Simulation summary

When CoFe2Se4(010) surface (C2/m, #12) (slab thickness = 6.9 Å) is calculated with GGA-PBEsol, the mean distance to the nearest neighbour is 2.260 Å, the distance between the film's outermost nuclei is 5.449 Å and the shortest distance between two atoms is 2.205 Å. We ran GGA-PBEsol on VCo2Ga3(110) surface (P4/mmm, #123) (slab thickness = 5.9 Å) (remark: doubtful) and found that its mean distance to the nearest neighbour is 2.437 Å, its distance between the film's outermost nuclei is 4.391 Å and its shortest distance between two atoms is 2.377 Å.